DFT results

rutile TiO$_2$, Se at the O position (SeO), at the chemical-potential limit giving the lowest formation energy, Δμ(Se) = -0.68 eV, Δμ(O) = -3.71 eV (elemental references) by r2SCAN with HSE06 band edges (remark: an unsure finite-size correction; not checked against measurements) => defect formation energy at the valence band maximum (q = +6) -10.30 eV
monoclinic HfO$_2$, S at the O position (SO), site symmetry label 4e, neighbours 3 Hf and 1 O, mean separation 2.19 Å, best-case growth environment, elemental-referenced chemical potentials of 0 eV (S) and -2.99 eV (O) by r2SCAN with HSE06 band edges (remark: not checked against measurements) => defect formation energy at the valence band maximum (q = +3) -2.60 eV, defect formation energy at the valence band maximum (q = +2) -1.64 eV, defect formation energy at the valence band maximum (q = +1) 0.65 eV, defect formation energy at the valence band maximum (q = 0) 2.22 eV, defect formation energy at the valence band maximum (q = -1) 7.90 eV, defect formation energy at the valence band maximum (q = -2) 13.24 eV
Pb2ZrTiO6 (space group R3m), Ru on Ti's site, with the pure elements as reservoirs by hybrid DFT (HSE06) (remark: a hybrid suits this metal reservoir poorly; not checked against measurements) => defect formation energy at the valence band maximum (q = -1) 8.92 eV, defect formation energy at the valence band maximum (q = -2) 11.67 eV, defect formation energy at the valence band maximum (q = -4) 19.38 eV
InAl$_7$N$_8$ (space group Cm), Ta in an interstitial position ($\mathrm{Ta_{i}}$), ordered alloy phase, element-referenced tantalum chemical potential: -3.05 eV by r2SCAN with HSE06 band edges (remark: a lower state may be missing; not checked against measurements) => defect formation energy at the valence band maximum (q = +2) 5.86 eV, defect formation energy at the valence band maximum (q = +1) 9.36 eV, defect formation energy at the valence band maximum (q = 0) 12.96 eV, defect formation energy at the valence band maximum (q = -1) 17.59 eV, defect formation energy at the valence band maximum (q = -2) 22.46 eV
cassiterite (SnO$_2$), Ti in an interstitial position ($\mathrm{Ti_{i}}$), under the most favourable growth conditions for the dopant, Δμ_Ti = -4.39 eV relative to the elemental phase by r2SCAN with HSE06 band edges (remark: a lower state may be missing; an unsure finite-size correction; not checked against measurements) => defect formation energy at the valence band maximum (q = +4) -6.04 eV, defect formation energy at the valence band maximum (q = +3) -3.93 eV, formation energy (E$_F$ = E$_g$/2) -0.34 eV
α-quartz SiO$_2$, Pt at the Si position (PtSi), at the chemical-potential limit giving the lowest formation energy, Δμ(Pt) = 0 eV, Δμ(Si) = -6.86 eV (elemental references) by r2SCAN with HSE06 band edges (remark: not converged with the cell's size; an unsure finite-size correction; not checked against measurements) => defect formation energy at the valence band maximum (q = +2) 2.58 eV, defect formation energy at the valence band maximum (q = -3) 20.96 eV, defect formation energy at the valence band maximum (q = -4) 27.96 eV
orthorhombic GeSe, Ru at the Ge position (RuGe), at the chemical-potential limit giving the lowest formation energy, Δμ(Ru) = -0.87 eV, Δμ(Ge) = 0 eV (elemental references) by r2SCAN+rVV10 with HSE06 band edges (remark: the defect may not keep this charge in a larger cell; not checked against measurements) => defect formation energy at the valence band maximum (q = +2) 2.43 eV
GeSi3 (space group P-4m2), Nb on Si's site, an ordered alloy, on the 2g site with 2 Si + 2 Ge neighbours at a mean 2.38 Å, in the growth that favours it most, with chemical potentials relative to the elements of -1.6 eV for Nb and 0 eV for Si by r2SCAN with HSE06 band edges (remark: not checked against measurements) => defect formation energy at the valence band maximum (q = +1) 4.15 eV, defect formation energy at the valence band maximum (q = 0) 4.55 eV, defect formation energy at the valence band maximum (q = -1) 5.12 eV, formation energy (E$_F$ = E$_g$/2) 4.55 eV
c-In$_2$O$_3$, Pb at the In position (PbIn), at the 24d position, 6 × O at ⟨d⟩ = 2.19 Å, dopant-favourable limit of the growth conditions (Δμ_Pb = -1.39 eV, Δμ_In = -2.98 eV, zero = pure element) by r2SCAN with HSE06 band edges (remark: not checked against measurements) => defect formation energy at the valence band maximum (q = +1) -1.68 eV, defect formation energy at the valence band maximum (q = -1) 4.01 eV, formation energy (E$_F$ = E$_g$/2) -0.38 eV
sapphire (Al$_2$O$_3$), Re at the Al position (ReAl), chemical potentials referenced to the elemental phases by hybrid DFT (HSE06) (remark: a hybrid suits this metal reservoir poorly; not checked against measurements) => defect formation energy at the valence band maximum (q = 0) 7.67 eV, defect formation energy at the valence band maximum (q = -1) 13.72 eV, defect formation energy at the valence band maximum (q = -2) 20.84 eV
alpha-AlF$_3$, N at the F position (NF), at the chemical-potential limit giving the lowest formation energy, Δμ(N) = -1.03 eV, Δμ(F) = -4.43 eV (elemental references) by r2SCAN with HSE06 band edges (remark: an unsure finite-size correction; not checked against measurements) => defect formation energy at the valence band maximum (q = +4) -2.60 eV, defect formation energy at the valence band maximum (q = +3) -2.80 eV, defect formation energy at the valence band maximum (q = -2) 20.92 eV
orthorhombic Ta$_3$N$_5$, Si at the Ta position (SiTa), 8f Wyckoff site, 6 N neighbours at a mean 2.09 Å, Δμ_Si = -1.62 eV, Δμ_Ta = -1.68 eV by r2SCAN with HSE06 band edges (remark: not checked against measurements) => defect formation energy at the valence band maximum (q = +3) 0.18 eV, defect formation energy at the valence band maximum (q = +2) 1.21 eV, defect formation energy at the valence band maximum (q = +1) 2.53 eV, defect formation energy at the valence band maximum (q = -1) 4.06 eV, formation energy (E$_F$ = E$_g$/2) 2.93 eV
hafnon (HfSiO$_4$), As at the O position (AsO), at the chemical-potential limit giving the lowest formation energy, Δμ(As) = 0 eV, Δμ(O) = -4.47 eV (elemental references) by r2SCAN with HSE06 band edges (remark: not converged with the cell's size; not checked against measurements) => defect formation energy at the valence band maximum (q = +2) -0.43 eV, defect formation energy at the valence band maximum (q = +1) 2.30 eV, defect formation energy at the valence band maximum (q = 0) 5.50 eV, defect formation energy at the valence band maximum (q = -1) 9.81 eV, formation energy (E$_F$ = E$_g$/2) 5.50 eV
cubic Y$_2$O$_3$ (space group Ia$\bar{3}$), Ce at the Y position (CeY), Wyckoff 8a site with 6 O neighbours, mean distance 2.28 Å, under the most favourable growth conditions, Δμ_Ce = 0 eV and Δμ_Y = -0.51 eV relative to the elemental phases by r2SCAN with HSE06 band edges (remark: not checked against measurements) => defect formation energy at the valence band maximum (q = +1) -3.29 eV, defect formation energy at the valence band maximum (q = 0) 0.14 eV, defect formation energy at the valence band maximum (q = -1) 5.48 eV, formation energy (E$_F$ = E$_g$/2) -0.46 eV
h-BN (space group P63/mmc), As on N's site, in the growth that favours it most, with chemical potentials relative to the elements of 0 eV for As and -2.56 eV for N by r2SCAN+rVV10 with HSE06 band edges + a polaron self-interaction correction (remark: not converged with the cell's size; not checked against measurements) => defect formation energy at the valence band maximum (q = +1) 3.40 eV
HfZrO4 (space group P21), La on Zr's site, an ordered alloy, in the growth that favours it most, with chemical potentials relative to the elements of -8.08 eV for La and -9.04 eV for Zr by r2SCAN with HSE06 band edges (remark: not checked against measurements) => defect formation energy at the valence band maximum (q = +1) 2.65 eV, defect formation energy at the valence band maximum (q = -1) 3.60 eV, formation energy (E$_F$ = E$_g$/2) 0.75 eV
cubic InP (space group F$\bar{4}$3m), Ru in an interstitial position ($\mathrm{Ru_{i}}$), under the most favourable growth conditions for the dopant, Δμ_Ru = -0.78 eV relative to the elemental phase by r2SCAN+rVV10 with HSE06 band edges (remark: a lower state may be missing; the defect may not keep this charge in a larger cell; an unsure finite-size correction; not checked against measurements) => defect formation energy at the valence band maximum (q = +3) 2.96 eV
AlSb (space group F$\bar{4}$3m), C at the Sb position (CSb), at the chemical-potential limit giving the lowest formation energy, Δμ(C) = 0 eV, Δμ(Sb) = -0.09 eV (elemental references) by r2SCAN+rVV10 with HSE06 band edges (remark: the defect may not keep this charge in a larger cell; not checked against measurements) => defect formation energy at the valence band maximum (q = -2) 4.57 eV
cubic BAs (space group F-43m), interstitial Fe, in the growth that favours it most, with chemical potentials relative to the elements of -0.39 eV for Fe by r2SCAN with HSE06 band edges (remark: a lower state may be missing; not checked against measurements) => defect formation energy at the valence band maximum (q = +1) 3.20 eV, defect formation energy at the valence band maximum (q = 0) 3.64 eV, defect formation energy at the valence band maximum (q = -1) 5.90 eV, formation energy (E$_F$ = E$_g$/2) 3.64 eV
diamond cubic Si, substitutional Tl atom (TlSi), at the chemical-potential limit giving the lowest formation energy, Δμ(Tl) = 0 eV, Δμ(Si) = 0 eV (elemental references) by r2SCAN with HSE06 band edges (remark: not checked against measurements) => defect formation energy at the valence band maximum (q = 0) 2.45 eV, defect formation energy at the valence band maximum (q = -1) 2.74 eV, formation energy (E$_F$ = E$_g$/2) 2.17 eV
A-La$_2$O$_3$, Cr at the La position (CrLa), at the chemical-potential limit giving the lowest formation energy, Δμ(Cr) = -4.63 eV, Δμ(La) = -7.05 eV (elemental references) by r2SCAN with HSE06 band edges (remark: not checked against measurements) => defect formation energy at the valence band maximum (q = -3) 15.15 eV, formation energy (E$_F$ = E$_g$/2) 2.05 eV
zircon (ZrSiO$_4$), Cu in an interstitial position ($\mathrm{Cu_{i}}$), under the most favourable growth conditions for the dopant, Δμ_Cu = 0 eV relative to the elemental phase by r2SCAN with HSE06 band edges (remark: a lower state may be missing; an unsure finite-size correction; not checked against measurements) => defect formation energy at the valence band maximum (q = +3) -2.98 eV
zinc-blende InSb (space group F$\bar{4}$3m), Si at the In position (SiIn), at the chemical-potential limit giving the lowest formation energy, Δμ(Si) = 0 eV, Δμ(In) = -0.41 eV (elemental references) by r2SCAN+rVV10 with HSE06 band edges (remark: an unsure finite-size correction; not checked against measurements) => defect formation energy at the valence band maximum (q = +1) 0.42 eV, formation energy (E$_F$ = E$_g$/2) 0.60 eV
m-ZrO$_2$, Pd in an interstitial position ($\mathrm{Pd_{i}}$), under the most favourable growth conditions for the dopant, Δμ_Pd = 0 eV relative to the elemental phase by r2SCAN with HSE06 band edges (remark: a lower state may be missing; not checked against measurements) => defect formation energy at the valence band maximum (q = +2) -2.12 eV, defect formation energy at the valence band maximum (q = +1) 0.92 eV, defect formation energy at the valence band maximum (q = 0) 3.90 eV, formation energy (E$_F$ = E$_g$/2) 3.09 eV